1. breakup of surface-bound CH2CCHC(CH2)O into an adsorbed CH2C(O)CHCCH fragment and one hydrogen adatom on the scandium/silicon-terminated (010) face of ScSi (c the shortest axis, b the longest): harmonic transition-state theory on RPBE//rev-vdW-DF2 log10 of the rate constant of the forward reaction in s⁻¹ at 200 °C -0.5, log10 of the rate constant of the forward reaction in s⁻¹ at 300 °C 1.8, log10 of the rate constant of the forward reaction in s⁻¹ at 400 °C 3.4, log₁₀(k_−1/s⁻¹), reverse step, per site with θ = 1 for each reacting adsorbate, T = 300 °C 3.4
2. P42/nmc-phase Hf0.5Zr0.5O2 with 1.56% O-site vacancies left uncompensated, zero stress, one Hf16Zr16O63 special quasirandom structure (SQS): DFT-r2SCAN (remark: not checked against measurements) average ion-clamped dielectric constant ε∞ 5.09